CuRhCa (101) (No. 74)
functional: RPBE
remark: relaxed again to a volume 8% larger than its try's
RPBE adsorption energy of CO: -2.43 eV

Sc2AgS (Cmcm), (101) surface
functional: RPBE
RPBE adsorption energy of CO: -1.24 eV

OsRu<sub>3</sub> (0001) (No. 194)
functional: RPBE
RPBE adsorption energy of CO: -1.895 eV

indium monotelluride (100) (No. 225)
functional: RPBE
remark: relaxed again to a volume 9% larger than its try's
RPBE adsorption energy of CO: -0.02 eV
RPBE adsorption energy of COOH: 0.44 eV
difference in adsorption energies ΔΔE_ads(CO − COOH) at the RPBE level: -0.46 eV